| Formula | System | Theory | Remark | IE of occupied level 49, numbered from the top with degenerate levels merged [eV] | IE of occupied level 50, numbered from the top with degenerate levels merged [eV] | IE of occupied level 51, numbered from the top with degenerate levels merged [eV] | IE of occupied level 52, numbered from the top with degenerate levels merged [eV] | IE of occupied level 53, numbered from the top with degenerate levels merged [eV] | IE of occupied level 54, numbered from the top with degenerate levels merged [eV] |
|---|---|---|---|---|---|---|---|---|---|
| gaseous Cu(OH)(iPr-amd) | name: (N,N'-diisopropylacetamidinato)(hydroxo)copper | G0W0@ωB97X-D3(BJ)//ωB97X-D3(BJ) | not checked against measurements | 22.4 | 23.6 | 23.7 | 25.1 | 26.9 | 28.7 |